Computed values

- nitrided SiO2 layer on (110)-oriented Si, Si atom (bonded to 3 O at 1.60 to 1.61 Å and 1 N at 1.73 Å; bonded to the added O; 0.8 Å into the amorphous SiO2 from the interface) at an N dangling bond (backed by two Si) with O in place of the N (charge 0; 0.1 Å into the amorphous SiO2 from the interface) in a stack: HSE06 ΔSCF (remark: atoms' shifts narrowly missed their lab check; one small model of the interface; the frozen core made Si's shifts 12% too large in test molecules; includes this model's interface dipole) Si 2p CLS vs. the average BE inside defect-free Si 2.79 eV